Computed values

Task: estimate the AM05 result for ZrPt3Ge2Si2 [Pm].
Answer: calculated band gap 0.00 eV

Q: What does PET-OMat-S (machine-learned potential) give for Mn3PtPd2 [P4/mmm] (remark: not the ground state)?
A: The lowest optical phonon at the zone centre (negative if imaginary) is 74.07 cm⁻¹.

Task: estimate the PET-OMat-S (machine-learned potential) result for face-centered cubic Co.
Answer: energy relative to the Pm-3n structure -82.64 meV/atom

Task: estimate the LDA result for CoAl₂ [Fm-3m].
Answer: elastic constant C44 50.84 GPa, Poisson's ratio (Hill average) 0.317, longitudinal speed of sound in a polycrystal 6.875 km/s, transverse speed of sound in a polycrystal 3.561 km/s and elastic Debye temperature 488.8 K